DFT results

[PBE0-D3(BJ)] gas-phase reaction PdCl2(cod) → PdCl(cod) + Cl, cod: 1,5-cyclooctadiene: d_reactant(Pd-Cl), leaving ligand = 2.278 Å, total bond order to the leaving ligand (Wiberg-Mayer analysis) = 0.53, compliance-based force constant of the bond that breaks = 184 N/m, Q_Bader(L), L = leaving ligand, reactant geometry = -0.51 e, vertical bond dissociation energy, electronic energy only = 310 kJ/mol